Calculated properties

With r2SCAN+rVV10, we obtain for the TiC(110)/Nb(110) interface an interface distance d_int of 1.23 Å.
Calculations on the HfSiO4(100)/Au(111) interface with r2SCAN+rVV10 yield an interface distance d_int of 2.23 Å.
Calculations on Ru(0001) on PbF2(111) (fluorite structure) with r2SCAN+rVV10 yield an interface distance d_int of 2.21 Å.
Calculations on the BeAl2O4(100)/Al3Sc(111) interface with r2SCAN+rVV10 yield an interface distance d_int of 1.86 Å.
With r2SCAN+rVV10, we obtain for the ThO2(111)/Cu3Au(111) interface an interface distance d_int of 2.29 Å.
Calculations on the KBr(001)/Pd(001) interface with r2SCAN+rVV10 yield an interface distance d_int of 2.57 Å.
With r2SCAN+rVV10, we obtain for the anatase-type TiO2(101)/Sb(0001) interface an interface distance d_int of 2.55 Å.
Calculations on the SrMoO4(001)/Cd(0001) interface with r2SCAN+rVV10 yield an interface distance d_int of 2.73 Å.
Calculations on the Nb2O5(100)/Ni(111) interface with r2SCAN+rVV10 yield an interface distance d_int of 1.77 Å.
With r2SCAN+rVV10, we obtain for the MgF2(110)/Cu(111) interface an interface distance d_int of 2.14 Å.
With r2SCAN+rVV10, we obtain for the MgGa2O4(001)/Au(111) interface an interface distance d_int of 2.61 Å.
Calculations on the baddeleyite-type HfO2(−111)/NiAl(110) interface with r2SCAN+rVV10 yield an interface distance d_int of 1.63 Å.